Task: estimate the r²SCAN result for InGaAsSb (space group R3m).
Answer: formation energy from the elements -0.22 eV per atom

Task: estimate the GGA-PBEsol result for Hf5BN4 (space group I4/m).
Answer: formation energy from the elements -1.68 eV per atom

Task: estimate the optB88-vdW result for T2-MgAl2C2 (space group No. 164) (remark: doubtful: it includes the strain energy of another functional's geometry).
Answer: formation energy from the elements -0.22 eV per atom

Q: What does HSE give for Cd2HgZn2S5 (space group R3m)?
A: The formation energy from the elements is -0.72 eV per atom.

Q: What does LDA give for BaCaMgTe3 (space group No. 63) (remark: doubtful: it includes the strain energy of another functional's geometry)?
A: The formation energy from the elements is -1.41 eV per atom.

Q: What does HSE give for Ca3In2Al (space group No. 65)?
A: The formation energy from the elements is -0.39 eV per atom.

Q: What does r²SCAN give for AgLiHgSiS4 (space group No. 82)?
A: The formation energy from the elements is -0.72 eV per atom.

Task: estimate the MACE-MPA-0 (machine-learned potential) result for KLi4CuO2Se (space group No. 123).
Answer: formation energy from the elements -1.26 eV per atom